MoW2VSe5Te3 (Pm)
functional: PET-MAD-S 1.6 (machine-learned potential)
remark: doubtful: it includes the strain energy of another functional's geometry
enthalpy of mixing ΔH_mix from the Pm end members Mo3VSe5Te3 and W3VSe5Te3: -1.297 meV/atom